Crystal & Symmetry & Case & Functional & Result \\
\hline
rhombohedral CsGeBr3 & R3m & kelvin: 350 & dynamics in feram & Tc from effective-Hamiltonian MD in feram 83 K; P(350 K) from feram 0.0 μC cm⁻² \\
KNbO₃ & No. 99 & kelvin: 425 & dynamics in feram & Tc from effective-Hamiltonian MD in feram 545 K; P(425 K) from feram 41.2 μC cm⁻² \\